Calculated properties

crystal; case; theory; result
complex of Rh(CH₃)(CO)₂ with Ga(CH₃)₂Cl formed when RhCl(CO)₂ and Ga(CH₃)₃ exchange ligands in the gas phase; spin multiplicity 1; ωB97X-D3(BJ); "ΔS(298 K, 1 bar) relative to separated reactants -182.7 J/(mol K); bond length d_Rh–Ga of the additional bond between the two reacting species 2.50 Å; Mayer bond order of the extra rhodium–gallium bond connecting the two reactant fragments 0.42; q_Hirshfeld (first reactant fragment) 0.05 e"
gas-phase HfI₄ + Si₂Cl₆ silylation product complex before separation into Hf(SiCl₃)I₃ and SiCl₃I; spin multiplicity 1; ωB97X-D3(BJ); "ΔS(298 K, 1 bar) relative to separated reactants -167.2 J/(mol K); bond length d_Hf–Cl of the additional bond between the two reacting species 2.65 Å; Mayer bond order of the extra hafnium–chlorine bond connecting the two reactant fragments 0.48; q_Hirshfeld (first reactant fragment) 0.00 e"
product complex of the gas-phase ligand exchange Ti(CH3CH(CH3)O)4 + Al(CH3)3 → Ti(CH3CH(CH3)O)3(CH3) + Al(CH3CH(CH3)O)(CH3)2; spin multiplicity 1; ωB97X-D3(BJ); "ΔS(298 K, 1 bar) relative to separated reactants -220.8 J/(mol K); bond length d_O–Al of the additional bond between the two reacting species 1.84 Å; Mayer bond order of the extra oxygen–aluminum bond connecting the two reactant fragments 0.58; q_Hirshfeld (first reactant fragment) 0.15 e"
association complex formed by MoBr₄ and SiCl₄ in the gas phase before they exchange ligands to yield MoBr₃Cl and SiBrCl₃; triplet electronic state; ωB97X-D3(BJ); "ΔS(298 K, 1 bar) relative to separated reactants -128.9 J/(mol K); q_Hirshfeld (first reactant fragment) -0.02 e; sum of atomic spin populations over the first reactant 2.00"